Relaxed structures from a DFT study of an O vacancy near the interface of HfO2 on GaN(0001)

They can include metastable forms and reference structures, such as a clean host or a free molecule. Learned potentials proposed many of the starting structures, and made any amorphous part.

A periodic cell (Ga150H8Hf72N150O145, charge +1, net moment 1 μB), relaxed in HSE06:
525
Lattice="11.037 11.47 0 -11.92 11.47 0 0.3635 -0.1144 23.3649" pbc="T T T"
N -2.523 2.601 0.085
N 2.567 3.974 0.119
N -0.496 4.721 0.148
N -6.561 6.411 0.092
N 4.885 6.39 0.137
N 1.824 7.02 0.134
N -1.238 7.874 0.11
N -10.475 10.255 0.107
N 0.985 10.255 0.114
N -5.204 11.898 0.089
N 6.281 11.892 0.083
N -2.969 14.078 0.089
N -6.145 14.849 0.087
N 5.341 14.852 0.079
N 2.138 15.451 0.116
N 1.423 18.503 0.139
N -1.656 19.338 0.077
N 0.575 1.59 0.194
N -4.469 8.648 0.21
N 6.998 8.636 0.196
N 4.158 9.344 0.224
N -7.306 9.352 0.212
N 0.13 13.062 0.187
N -0.939 16.193 0.155
N -3.466 5.638 0.272
N -2.149 10.934 0.341
N 9.335 10.925 0.322
N -3.909 17.109 0.268
N 3.224 12.449 0.357
N -8.246 12.45 0.387
Ga 4.371 4.572 0.73
Ga 0.552 8.43 0.707
Ga -2.654 9.091 0.749
Ga 3.937 16.034 0.717
Ga 0.119 19.898 0.696
Ga -3.092 20.541 0.708
Ga -0.74 2.907 0.829
Ga 1.263 5.26 0.809
Ga -1.638 6.103 0.834
Ga -5.639 10.091 0.85
Ga 5.843 10.077 0.847
Ga -8.678 10.601 0.777
Ga 2.789 10.599 0.768
Ga -3.436 12.324 0.792
Ga 8.048 12.312 0.789
Ga -1.185 14.387 0.829
Ga -4.375 15.263 0.786
Ga 7.109 15.255 0.782
Ga 0.827 16.74 0.791
Ga -2.08 17.583 0.822
Ga 3.536 7.601 0.902
Ga -6.527 13.104 0.889
Ga 4.949 13.096 0.867
Ga -9.673 13.667 0.912
Ga 1.807 13.674 0.898
Ga -5.286 18.333 0.947
Ga 3.118 19.095 0.904
Ga -4.816 6.866 0.965
Ga -11.811 11.387 0.985
Ga -0.335 11.393 0.999
N 4.443 4.576 2.725
N 0.512 8.394 2.709
N -2.595 9.139 2.737
N 4.008 16.054 2.711
N 0.076 19.864 2.7
N -3.035 20.605 2.713
N -0.799 3.004 2.793
N -3.901 3.817 2.753
N 1.357 5.319 2.767
N -1.699 6.102 2.784
N -7.892 7.624 2.82
N 3.572 7.622 2.823
N -5.649 9.979 2.799
N 5.826 9.977 2.796
N -8.746 10.667 2.765
N 2.728 10.67 2.758
N -3.45 12.237 2.757
N 8.028 12.233 2.751
N -6.538 13.014 2.816
N 4.938 13.014 2.798
N -9.65 13.729 2.842
N 1.83 13.731 2.831
N -1.241 14.475 2.794
N -4.344 15.288 2.756
N 0.919 16.792 2.756
N -2.141 17.574 2.776
N -5.255 18.328 2.848
N -4.808 6.86 2.855
N -0.372 11.419 2.891
N -0.813 22.884 2.881
Ga -2.575 2.535 3.411
Ga 2.697 4.061 3.411
Ga -0.392 4.801 3.419
Ga -3.453 5.586 3.436
Ga 4.888 6.337 3.43
Ga 1.794 7.106 3.407
Ga -1.252 7.896 3.39
Ga -4.345 8.673 3.423
Ga 7.135 8.667 3.408
Ga -7.417 9.423 3.412
Ga 4.056 9.42 3.404
Ga -10.496 10.138 3.426
Ga 0.983 10.14 3.43
Ga -2.167 10.919 3.421
Ga 9.311 10.91 3.407
Ga -5.204 11.747 3.436
Ga 6.271 11.745 3.426
Ga -8.309 12.45 3.415
Ga 3.168 12.451 3.407
Ga -3.017 14.01 3.414
Ga -6.122 14.81 3.402
Ga 5.357 14.807 3.391
Ga 2.257 15.534 3.398
Ga -0.833 16.276 3.408
Ga -3.897 17.062 3.429
Ga 4.45 17.807 3.435
Ga 1.357 18.577 3.397
Ga -1.693 19.366 3.377
Ga 0.505 1.746 3.467
Ga 0.066 13.222 3.468
N 5.365 14.781 5.345
N -1.701 19.357 5.349
N 0.499 1.761 5.404
N 2.707 4.066 5.368
N -0.386 4.818 5.38
N -3.464 5.593 5.383
N 4.911 6.356 5.375
N 1.812 7.112 5.368
N -1.261 7.886 5.358
N -4.345 8.65 5.374
N 7.133 8.65 5.364
N -7.428 9.406 5.365
N 4.047 9.406 5.361
N 0.955 10.159 5.383
N -2.152 10.928 5.372
N 9.326 10.926 5.362
N -5.215 11.71 5.376
N 6.262 11.71 5.367
N -8.315 12.46 5.363
N 3.162 12.46 5.357
N 0.059 13.232 5.406
N -3.019 13.999 5.377
N 8.459 13.997 5.373
N -6.113 14.783 5.355
N 2.268 15.536 5.358
N -0.826 16.288 5.373
N -3.906 17.064 5.379
N 4.473 17.825 5.376
N 1.375 18.583 5.36
N 0.515 21.628 5.379
Ga 2.277 2.269 5.984
Ga -0.818 3.041 6.033
Ga 4.476 4.575 5.994
Ga 1.377 5.332 6.012
Ga -1.696 6.106 6.014
Ga -4.797 6.871 6.011
Ga 6.68 6.872 6.004
Ga 3.582 7.63 5.999
Ga 0.495 8.382 6.022
Ga 8.893 9.15 6.017
Ga -2.584 9.151 6.027
Ga -5.668 9.923 6.006
Ga 5.81 9.921 5.997
Ga -8.755 10.675 5.997
Ga 2.724 10.675 5.997
Ga -0.382 11.437 6
Ga 11.095 11.435 5.994
Ga -3.455 12.211 6.019
Ga 8.023 12.207 6.01
Ga -6.545 12.984 5.973
Ga 4.932 12.982 5.966
Ga 1.837 13.74 5.98
Ga -1.259 14.514 6.033
Ga -4.343 15.277 5.998
Ga 7.134 15.274 5.995
Ga 4.035 16.042 5.989
Ga 0.937 16.802 6.003
Ga -2.138 17.577 6.006
Ga 3.142 19.099 5.998
Ga 0.054 19.851 6.013
N 2.279 2.271 7.928
N 4.487 4.573 7.937
N 5.801 9.912 7.947
N -8.761 10.677 7.944
N 2.716 10.677 7.945
N 11.094 11.454 7.946
N -6.535 12.966 7.913
N 4.941 12.965 7.906
N 1.838 13.739 7.926
N -4.335 15.27 7.95
N 7.143 15.269 7.946
N 4.047 16.041 7.931
N -0.809 3.047 8.006
N 1.379 5.334 7.979
N -1.702 6.103 7.976
N -4.802 6.875 7.97
N 6.675 6.875 7.966
N 3.577 7.628 7.962
N 0.485 8.383 7.98
N -2.587 9.156 7.985
N 8.892 9.156 7.975
N -5.675 9.912 7.954
N -0.384 11.453 7.954
N -3.454 12.195 7.971
N 8.025 12.194 7.964
N -1.251 14.517 8.007
N 0.937 16.802 7.971
N -2.145 17.573 7.97
N 3.138 19.097 7.96
N 0.044 19.853 7.972
Ga 2.726 4.05 8.546
Ga -8.302 12.472 8.534
Ga 3.177 12.471 8.535
Ga -6.114 14.746 8.533
Ga 5.365 14.743 8.529
Ga 2.285 15.518 8.539
Ga 0.532 1.75 8.591
Ga -0.385 4.846 8.638
Ga -3.476 5.594 8.581
Ga 4.904 6.358 8.592
Ga 1.818 7.122 8.608
Ga -1.283 7.882 8.647
Ga -4.353 8.662 8.636
Ga 7.125 8.663 8.627
Ga -7.434 9.41 8.593
Ga 4.043 9.41 8.593
Ga 0.94 10.183 8.566
Ga -2.126 10.929 8.641
Ga 9.354 10.928 8.631
Ga -5.23 11.687 8.587
Ga 6.248 11.687 8.579
Ga 0.09 13.221 8.592
Ga -3.03 13.975 8.585
Ga 8.45 13.974 8.579
Ga -0.828 16.317 8.633
Ga -3.919 17.067 8.581
Ga 4.464 17.825 8.589
Ga 1.377 18.59 8.599
Ga -1.726 19.352 8.637
Ga 0.499 21.653 8.557
N 2.76 4.039 10.484
N -3.499 5.584 10.531
N -7.449 9.416 10.55
N 0.933 10.196 10.502
N -5.223 11.67 10.534
N 6.257 11.671 10.525
N -8.28 12.48 10.458
N 3.199 12.477 10.461
N -6.108 14.726 10.46
N 5.372 14.721 10.455
N 2.319 15.505 10.476
N -3.946 17.059 10.532
N 0.492 21.668 10.492
N 0.564 1.764 10.566
N -0.375 4.854 10.65
N 4.876 6.358 10.559
N 1.795 7.118 10.593
N -1.292 7.879 10.606
N -4.366 8.675 10.59
N 7.114 8.678 10.581
N 4.027 9.417 10.55
N -2.104 10.935 10.607
N 9.379 10.934 10.596
N 0.121 13.233 10.569
N -3.033 13.951 10.558
N 8.451 13.951 10.551
N -0.821 16.325 10.645
N 4.437 17.822 10.555
N 1.355 18.586 10.582
N -1.735 19.349 10.596
Ga -4.375 15.256 11.05
Ga 7.106 15.251 11.044
Ga 2.367 2.268 11.121
Ga -0.806 3.026 11.069
Ga 4.523 4.53 11.111
Ga 1.464 5.281 11.134
Ga -4.811 6.888 11.137
Ga 6.664 6.897 11.137
Ga 0.466 8.448 11.124
Ga -8.774 10.719 11.073
Ga 2.704 10.718 11.082
Ga 1.925 13.737 11.12
Ga -1.251 14.497 11.068
Ga 4.082 15.995 11.107
Ga 1.021 16.747 11.12
Ga 0.025 19.919 11.105
Ga 3.561 7.657 11.189
Ga 11.137 11.45 11.245
Ga -3.483 12.136 11.172
Ga 8 12.136 11.155
Ga -6.528 12.962 11.155
Ga 4.953 12.959 11.157
Ga 3.123 19.123 11.178
Ga -1.777 6.118 11.295
Ga -2.602 9.157 11.34
Ga 8.878 9.159 11.331
Ga -5.71 9.938 11.27
Ga 5.77 9.939 11.259
Ga -0.344 11.448 11.252
Ga -2.222 17.592 11.291
O -0.884 2.788 12.921
H -2.622 9.244 12.895
H 8.851 9.251 12.887
O -8.983 11.031 12.856
O 2.494 11.024 12.868
O -1.334 14.253 12.919
O 7.07 15.138 12.914
O -4.412 15.156 12.923
O -7.126 15.707 12.942
O 4.354 15.682 12.933
O 1.607 16.733 12.932
O 2.494 2.4 13.019
O 2.051 5.275 12.955
O -5.063 6.873 12.981
O 6.397 6.905 12.983
O 0.63 8.625 13.004
O 4.922 12.734 12.96
O -6.564 12.752 12.957
O 2.054 13.86 13.019
O 0.191 20.099 12.977
O 0.329 0.087 13.121
O -2.208 6.228 13.072
O 3.382 7.87 13.079
O -5.836 9.919 13.137
O 5.645 9.919 13.123
O -0.112 11.549 13.128
O -3.625 12.075 13.101
O 7.869 12.072 13.08
O -2.667 17.711 13.067
O 2.957 19.323 13.065
Hf 1.533 7.049 13.902
Hf -3.118 13.937 13.895
Hf 8.37 13.931 13.89
Hf 1.098 18.52 13.874
Hf 0.695 1.933 13.982
Hf 0.246 13.402 13.976
Hf -5.049 5.08 14.078
Hf -5.491 16.583 14.071
Hf -6.329 8.022 14.166
Hf 5.131 8.045 14.178
Hf -8.01 12.296 14.157
Hf 3.472 12.292 14.16
Hf 3.34 4.349 14.332
Hf -10.261 10.2 14.316
Hf 1.219 10.207 14.338
Hf 2.89 15.807 14.315
O 4.695 6.045 14.613
Hf -4.62 11.081 14.634
Hf 6.877 11.081 14.603
O 4.264 17.486 14.604
O -0.039 5.994 14.704
O -0.479 17.465 14.678
O -2.505 4.086 15.049
Hf -2.054 6.176 15.005
O -4.646 8.989 14.975
O 6.799 9.011 14.992
O -2.928 15.57 15.049
Hf -2.487 17.663 15.001
O -10.036 12.288 15.149
O 1.478 3.415 15.205
O -8.41 10.45 15.153
O 3.07 10.46 15.176
O 1.423 12.283 15.155
O 1.031 14.88 15.198
O -1.023 1.835 15.369
O 2.41 5.911 15.449
O -1.469 13.309 15.363
O -7.944 14.008 15.449
O 3.529 13.992 15.447
O 1.982 17.381 15.394
O 1.003 19.767 15.447
O 1.435 8.277 15.497
O 5.123 11.844 15.544
O -6.381 11.859 15.541
O -4.194 13.176 15.498
O 7.291 13.159 15.485
O -4.05 6.275 15.56
O -4.484 17.771 15.563
O -0.152 10.169 15.818
O 5.583 15.544 15.777
O -5.907 15.572 15.761
O -0.586 21.647 15.798
O -2.94 10.734 15.892
O 8.531 10.728 15.877
O -7.174 8.362 16.079
O 4.272 8.389 16.12
O -1.812 7.941 16.228
O -2.222 19.421 16.237
Hf 0.696 4.948 16.336
Hf 0.261 16.432 16.316
Hf -3.653 8.876 16.662
Hf 7.828 8.858 16.668
Hf 10.265 11.642 16.674
Hf -1.21 11.667 16.678
Hf -5.921 13.71 16.664
Hf 5.579 13.68 16.684
Hf -7.327 10.346 16.84
Hf -2.095 3.138 16.895
O -1.494 5.247 16.852
Hf 4.189 10.398 16.861
Hf -2.547 14.629 16.894
O -1.925 16.764 16.852
Hf 2.973 7.144 17.008
Hf -9.388 13.671 17.031
Hf 2.084 13.688 17.025
Hf 2.559 18.569 16.991
O -5.258 10.211 17.085
Hf -0.423 20.046 17.148
Hf -0.031 8.588 17.167
O 6.222 10.151 17.162
O 4.631 5.854 17.313
O 2.005 15.818 17.332
O 4.223 17.32 17.315
O 2.407 4.32 17.39
Hf -4.792 5.433 17.398
Hf -5.261 16.934 17.401
O 0.385 18.097 17.434
O 0.846 1.211 17.544
O 0.678 6.588 17.547
O 0.399 12.697 17.563
O -4.379 14.948 17.553
O 7.104 14.891 17.566
O -0.552 15.119 17.642
O -0.099 3.625 17.652
O -8.347 11.967 17.718
O 3.09 11.986 17.72
O 1.727 20.405 17.814
O -4.553 7.481 17.904
O 6.878 7.497 17.895
O 2.016 8.889 17.884
O -2.124 12.927 18.028
O 9.377 12.911 18.045
O -7.496 14.296 18.089
O 3.977 14.281 18.103
O -0.93 10.183 18.188
O -1.297 21.655 18.182
O -5.766 12.444 18.349
O 5.662 12.374 18.345
O -3.389 9.555 18.745
O 8.181 9.552 18.683
Hf 3.817 4.73 18.802
O -3.047 5.734 18.805
Hf 3.389 16.184 18.795
O -3.51 17.299 18.825
Hf -1.056 5.586 18.864
O -6.957 9.781 18.855
O 4.391 9.851 18.86
Hf -1.563 17.074 18.869
O 3.063 6.723 19.075
O -1.173 7.631 19.137
Hf -5.119 10.689 19.098
O 2.631 18.178 19.078
O -1.286 19.082 19.104
Hf 0.058 2.238 19.2
Hf 6.367 10.557 19.176
Hf -0.398 13.747 19.202
O -6.058 16.31 19.242
O 5.433 16.289 19.232
O 2.192 2.636 19.346
O 1.667 14.289 19.342
Hf 3.899 12.614 19.611
Hf -7.656 12.653 19.633
O -1.393 3.705 19.664
Hf -3.486 7.521 19.657
Hf -8.582 8.928 19.693
Hf 2.827 8.923 19.726
O -1.875 15.179 19.658
Hf -4.096 19.053 19.741
Hf 9.652 10.45 19.943
Hf -1.873 10.482 19.968
O -0.073 0.542 20.317
O -9.12 10.727 20.313
O -0.543 12.036 20.309
O 2.303 10.686 20.392
O -3.587 11.647 20.437
O 7.919 11.613 20.434
O 6.398 8.913 20.462
O 1.374 5.065 20.694
O -6.218 11.516 20.715
O 5.274 11.533 20.743
O -6.409 13.967 20.713
O 5.117 13.971 20.695
O 1.289 7.859 20.829
O 3.48 16.174 20.948
O 0.929 16.649 20.872
O 1.004 19.418 20.886
O -2.845 20.143 20.933
O 3.901 4.706 20.962
O -2.519 8.747 21.022
O -1.414 5.891 21.078
O -4.598 6.516 21.118
O -7.349 7.949 21.065
Hf 5.728 15.856 21.131
O -1.856 17.357 21.063
O 3.955 7.918 21.151
Hf -5.783 15.875 21.156
O -5.078 17.921 21.194
O -0.757 21.311 21.239
O 0.209 2.83 21.296
Hf -0.692 7.844 21.325
O -0.367 9.871 21.258
O 2.492 12.953 21.305
O -0.25 14.334 21.291
O -4.012 14.867 21.279
O 7.499 14.874 21.277
Hf -1.019 19.269 21.255
Hf 2.595 6.428 21.412
O -8.96 12.924 21.373
Hf 1.692 14.833 21.44
Hf 2.267 17.933 21.433
Hf 2.147 3.321 21.456
Hf -4.856 12.816 21.509
Hf 6.665 12.796 21.499
Hf -10.465 11.381 21.607
Hf 0.975 11.427 21.624
Hf -1.469 3.91 21.688
Hf -1.938 15.389 21.689
Hf -5.67 7.976 22.127
Hf 5.732 8.023 22.102
H -3.19 5.758 22.646
H -3.65 17.233 22.645
H -1.676 10.808 22.698
H 9.806 10.822 22.679
H -7.941 12.44 22.736
H 3.531 12.437 22.706
